O vacancy with 2 added H atoms near the amorphous HfO₂/amorphous SiO₂ interface, 1.5 Å deep in a-SiO₂, measured from interface 1 / TASK (remark: one site in one model; a metastable level in HSE06; the same calculation in HSE06 missed its lab check) / transition level above valence band of amorphous HfO2 (+2/+1) 3.53 eV